Calculated properties

compound	case	functional	remark	result
antipolar Pbca Hf₀.₅Zr₀.₅O₂ (100) slab in vacuum (3 cation layers)	indexed on a 10.0 × 5.2 × 5.1 Å cell, Hf and Zr in alternate planes, bare	HSE06 on r²SCAN+rVV10 geometries	not checked against measurements; it may have no barrier to the lower form; only metastable; the k-mesh can miss a band edge	electron affinity E_ea of the termination with the higher vacuum energy, using the bulk conduction band edge 3.10 eV; bulk-referenced electron affinity (lower-vacuum-level side) 2.87 eV
freestanding HfO₂ membrane with (111) faces and 5 cation layers, derived from the monoclinic P21/c polymorph	with 6 H2O taken up on each face per 49 Å² cell	one-shot HSE06 on r²SCAN+rVV10 orbitals and geometries	not checked against measurements; some molecules are loosely bound and turn easily; sensitive to the arrangement of H; the k-mesh can miss a band edge	electron affinity from the bulk CBM, averaged over both surfaces 0.99 eV